Simulation summary

DFT (PBEsol) gives Ag3Cl5 (space group C2/m, monoclinic) (+1% uniaxial strain along [010]) a density of states within about 0.2 eV of the Fermi energy of 0.287 states/eV per atom, an E_strain of 0.062 meV/atom and a tension-positive uniaxial stress of 0.219 GPa.
As measured, UPd2Al3 (P6/mmm) has an ordered moment of 0.85 μB (hexagonal, for U). HISS gives UPd2Al3 (space group P6/mmm, hexagonal) (remark: not the ground state) a density of states within about 0.2 eV of the Fermi energy of 0.320 states/eV per atom, a spin polarisation near the Fermi level of -14.10 % and a maximum atom-resolved spin moment of 2.660 μB.
DFT (PBEsol) gives Y2Ru3Au (space group R-3m, rhombohedral) a density of states within about 0.2 eV of the Fermi energy of 1.096 states/eV per atom.
SCAN predicts that ordered ScP0.5Sb0.5 (space group P63/mmc, hexagonal) has a density of states within about 0.2 eV of the Fermi energy of 0.285 states/eV per atom.
DFT (PBEsol) gives TiZrCr (space group Imma, orthorhombic) a density of states within about 0.2 eV of the Fermi energy of 1.407 states/eV per atom.
DFT (PBEsol) gives Pt4AgPdSi2 (space group Cm, monoclinic) a density of states within about 0.2 eV of the Fermi energy of 0.365 states/eV per atom.
DFT-LDA predicts that Ta3VIr2 (space group Fmm2, orthorhombic) has a density of states within about 0.2 eV of the Fermi energy of 0.934 states/eV per atom.
BEEF-vdW predicts that Sr4Zn (space group I4/mmm, tetragonal) (-1.2% biaxial strain in the (100) plane) has a density of states within about 0.2 eV of the Fermi energy of 1.050 states/eV per atom, an E_strain of 1.777 meV/atom and a ⟨σ∥⟩ (tension positive) of -0.479 GPa.
DFT (PBEsol) gives AuAlO2 (space group R3m, rhombohedral) a density of states within about 0.2 eV of the Fermi energy of 0.746 states/eV per atom and an avg. Fermi velocity vF of 1.002 10⁵ m/s.
HSE06 hybrid DFT gives SiC (space group P-4m2, tetragonal) (+0.5% biaxial strain in the (001) plane) a density of states within about 0.2 eV of the Fermi energy of 0.188 states/eV per atom.
HSE03 predicts that hexagonal W2N3 (at 4.5 GPa) has a density of states within about 0.2 eV of the Fermi energy of 0.292 states/eV per atom.
SOGGA predicts that ZrTi5Sn2O (space group Cm) has a density of states within about 0.2 eV of the Fermi energy of 0.964 states/eV per atom.
r2SCAN meta-GGA predicts that TaAg5 (space group C2/m, monoclinic) has a density of states within about 0.2 eV of the Fermi energy of 0.406 states/eV per atom, a G_VRH of 39.46 GPa, a polycrystalline Young's modulus (Hill) of 107.2 GPa, a Hill-averaged Poisson ratio of 0.358, a longitudinal sound velocity vl (polycrystalline) of 3.926 km s⁻¹ and a transverse acoustic velocity vT in polycrystalline form of 1.845 km s⁻¹.
DFT-LDA gives Sr2CoPO6 (space group Fm-3m, cubic) a density of states within about 0.2 eV of the Fermi energy of 0.365 states/eV per atom, a spin polarisation near the Fermi level of -99.69 % and a maximum atom-resolved spin moment of 2.759 μB.
N12 predicts that SrPdCu4 (space group P-6m2, hexagonal) (-1.5% biaxial strain in the (0001) plane) (remark: doubtful: the k-mesh, or the interpolation on it, may be too coarse) has a density of states within about 0.2 eV of the Fermi energy of 0.283 states/eV per atom.
DFT (PBEsol) gives RhRu7 (space group Fm-3m, cubic) (remark: doubtful) a density of states within about 0.2 eV of the Fermi energy of 0.995 states/eV per atom.
N12 gives FePt2Zn (space group P4/mmm, tetragonal) a density of states within about 0.2 eV of the Fermi energy of 0.502 states/eV per atom, an avg. Fermi velocity vF of 5.184 10⁵ m/s, a spin polarisation near the Fermi level of -41.80 %, a maximum atom-resolved spin moment of 2.851 μB and a mL (most magnetic element) of 0.066 μB.
LDA (VWN) gives AgCu2Al3 (space group P-3m1) a density of states within about 0.2 eV of the Fermi energy of 0.335 states/eV per atom.
DFT (PBEsol) gives WCo7 (space group Fm-3m, cubic) a density of states within about 0.2 eV of the Fermi energy of 0.922 states/eV per atom, a spin polarisation near the Fermi level of -63.48 % and a maximum atom-resolved spin moment of 2.021 μB.
rev-vdW-DF2 predicts that Hf3SSeTe4 (space group P3m1, trigonal) (at 2 GPa) has a density of states within about 0.2 eV of the Fermi energy of 0.271 states/eV per atom.
optPBE-vdW predicts that Ba2IrPtIn4 (space group Amm2, orthorhombic) (+1% uniaxial strain along [010]) (remark: doubtful) has a density of states within about 0.2 eV of the Fermi energy of 0.423 states/eV per atom.
DFT (PBEsol) predicts that Rb2CuVCl6 (space group P-3m1, trigonal) has a density of states within about 0.2 eV of the Fermi energy of 0.636 states/eV per atom, a spin polarisation near the Fermi level of 99.36 % and a maximum atom-resolved spin moment of 1.867 μB.
OFR2 predicts that Mg7Ga (space group P-6m2, hexagonal) (on the lattice of Mg7Sn) (remark: doubtful) has a density of states within about 0.2 eV of the Fermi energy of 0.402 states/eV per atom.
DFT (PBEsol) predicts that Nb5W4 (space group I4/mmm, tetragonal) (-1.5% biaxial strain in the (001) plane, other dimensions held) has a density of states within about 0.2 eV of the Fermi energy of 0.707 states/eV per atom, an E_strain of 14.54 meV/atom and a ⟨σ∥⟩ (tension positive) of -8.799 GPa.